Within PBEsol+DMFT, MgZrNi2Bi2 (I-42d) (remark: doubtful: differences from other cells or methods may come from unequal k-meshes, smearings or other settings) is found to have a largest instantaneous d-shell magnetic moment of 0.932 μ_B.
Within PBEsol+DMFT, Ti₂O₃ (Pbcn) is found to have a largest instantaneous d-shell magnetic moment of 1.328 μ_B.
Within PBEsol+DMFT, a neutral cobalt-on-tantalum antisite defect (Co(Ta)) (site 2 of 2) in Ta₃NbCo₁₂ (P-6m2) (48-atom cell) (remark: doubtful: the result may have an error that comes from the set-up or the analysis) is found to have a largest instantaneous d-shell magnetic moment of 1.733 μ_B.
Within PBEsol+DMFT, the (10-11) face of Ti₂Ta (P6/mmm) (4.5 Å film) is found to have a largest instantaneous d-shell magnetic moment of 1.681 μ_B and a ratio of the quasiparticle effective mass to the band mass of 1.208.